[GGA-PBEsol] tetragonal Al3AgPtRh (space group P4mm), in the RhPtNiAl3 lattice: resistivity times mean free path, ρλ (along c) = 16.43 10⁻¹⁶ Ω m²
[GGA-PBEsol] ε-Ti2N, +1.2% biaxial strain parallel to (001): resistivity times mean free path, ρλ (along c) = 7.724 10⁻¹⁶ Ω m², energy relative to the unstrained cell = 5.000 meV/atom, mean in-plane stress, positive in tension = 5.454 GPa
[r²SCAN] α′-InAg3, -0.5% biaxial strain parallel to (001): resistivity times mean free path, ρλ (along c) = 9.351 10⁻¹⁶ Ω m²
[GGA-PBE] hcp Mg (space group P63/mmc), +0.5% biaxial strain parallel to (0001): resistivity times mean free path, ρλ (along c) = 8.819 10⁻¹⁶ Ω m², energy relative to the unstrained cell = 0.245 meV/atom, mean in-plane stress, positive in tension = 0.350 GPa